First-principles data

compound & space group & case & method & result \\
\hline
(0001) Ag14 Ge16 Ni45 surface & P-3 & slab: large & r2SCAN & carbon adsorption energy calculated with the r²SCAN functional 4.84 eV; r²SCAN adsorption energy of CH3 1.04 eV; difference in adsorption energy (C minus CH3) at the r2SCAN level 3.80 eV \\
(311) Co1 Ga3 Mo2 surface & P4132 & slab: large & r2SCAN & carbon adsorption energy calculated with the r²SCAN functional 1.45 eV; oxygen adsorption energy calculated with the r²SCAN functional -1.05 eV; r2SCAN adsorption energy of C relative to that of O 2.50 eV \\
Ga1 Ge1 Mo1 & P3212 & slab: large & r2SCAN & carbon adsorption energy calculated with the r²SCAN functional 2.23 eV \\